Compound  Space group  System  Method  Remark  Result
tetragonal Cu2O4Sr  I41/a  Fe incorporated on the Cu sublattice  r²SCAN with HSE06 band edges  further charges may be stable  no. of unpaired electrons for defect charge +1 4
chalcopyrite AgGaS2  I-42d  Ag-on-Ga antisite defect  r²SCAN with HSE06 band edges  further charges may be stable  no. of unpaired electrons for defect charge 0 2; no. of unpaired electrons for defect charge -1 1; no. of unpaired electrons for defect charge -2 0.00
orthorhombic LaMg2N4Nb  Pmn21  Zr incorporated on the La sublattice  r²SCAN with HSE06 band edges  further charges may be stable  no. of unpaired electrons for defect charge +1 0.00; no. of unpaired electrons for defect charge 0 1
Ni2Sc2O7  Fd-3m  Mg on Sc's site  r²SCAN with HSE06 band edges  -  no. of unpaired electrons for defect charge 0 1; no. of unpaired electrons for defect charge -1 0.00